Computed values

With r²SCAN, we obtain for the (10-10) surface of Li2NiN [P-3m1] a specific surface energy of 0.50 J m-2.
Calculations on a TlH3Br4(01-11) slab [R-3c, rhombohedral] with r²SCAN+rVV10 yield a specific surface energy of 0.19 J m-2.
With r²SCAN, we obtain for the (10-13) surface of Hf2Mn3Si [P63/mmc] a specific surface energy of 2.24 J m-2.
With r²SCAN, we obtain for a germanium(201) slab [P4_32_12, tetragonal] (remark: may be polar) a specific surface energy of 0.89 J m-2. When Ge (Fd-3m) is measured, the surface energy is 1.06 J/m² ({111} implied).
Calculations on a sulfur(10-10) slab [R-3, rhombohedral] with r²SCAN+rVV10 yield a specific surface energy of 0.20 J m-2.
Calculations on a Ti2Nb7MoTe12S4(10-11) slab [P-6m2, hexagonal] with r²SCAN yield a specific surface energy of 0.65 J m-2.
With r²SCAN, we obtain for the (110) surface of SnGe [P21/m] a specific surface energy of 0.81 J m-2.
With r²SCAN, we obtain for a Ca2MnAl3(21-30) slab [P6_3/mmc, hexagonal] a specific surface energy of 1.08 J m-2.
Calculations on the (010) surface of RbAlSiTe4 [I222] with r²SCAN yield a specific surface energy of 0.10 J m-2.
Calculations on a Ba2Ni17(11-23) slab [R-3m, rhombohedral] with r²SCAN yield a specific surface energy of 1.40 J m-2.
With r²SCAN+rVV10, we obtain for the (011) surface of HfAsTe [Immm] a specific surface energy of 0.55 J m-2.
Calculations on the (010) surface of CdAlSbSe [Cc] with r²SCAN+rVV10 yield a specific surface energy of 0.54 J m-2.
With r²SCAN+rVV10, we obtain for the (010) surface of K2V2S5 [C2/c] a specific surface energy of 0.26 J m-2.
Calculations on a ScHfMnCo3(02-21) slab [R3m, rhombohedral] with r²SCAN+rVV10 yield a specific surface energy of 2.51 J m-2.
Calculations on the (100) surface of Sm3S4 [I-43d] with r²SCAN yield a specific surface energy of 0.72 J m-2.
With r²SCAN, we obtain for a Ca5Nb3O12(001) slab [P2_1/c, monoclinic] a specific surface energy of 1.17 J m-2.
With r²SCAN, we obtain for a Pt3Ga2As(010) slab [Pnma, orthorhombic] a specific surface energy of 1.15 J m-2.
With r²SCAN, we obtain for a double perovskite neodymium magnesium titanate(10-1) slab a specific surface energy of 1.48 J m-2.
Calculations on a LiCuTe(001) slab [P4/nmm, tetragonal] with r²SCAN+rVV10 yield a specific surface energy of 0.32 J m-2.
With r²SCAN, we obtain for a CaMnFeNbN4(101) slab [P-42_1m, tetragonal] a specific surface energy of 1.41 J m-2.
Calculations on a Hg2CdF6(151) slab [Cmce, orthorhombic] with r²SCAN (remark: perhaps lowered by a distortion) yield a specific surface energy of 0.45 J m-2.
With r²SCAN+rVV10, we obtain for a BiInTe3(0001) slab [R-3m, rhombohedral] a specific surface energy of 0.17 J m-2.
With GGA-PBEsol, we obtain for a niobium nitride(11-22) slab [P-62m, hexagonal] a specific surface energy of 2.66 J m-2.
With r²SCAN+rVV10, we obtain for the (10-17) surface of K2Sb2Te3 [R-3m] (remark: perhaps lowered by a distortion) a specific surface energy of 0.05 J m-2.